Hf-Ni-Ga-Bi compound Hf₂Ni₂GaBi (space group I-42d); PET-OMat-S (machine-learned potential); enthalpy of formation: -0.5 eV atom⁻¹
Nb₆AlSi₂C₃ (space group Cmcm); vdW-DF-C09 (remark: doubtful: the average over energy may be far from the value at the Fermi level itself, and can even change the other way); DOS near E_F (about ±0.4 eV): 0.404 states/eV per atom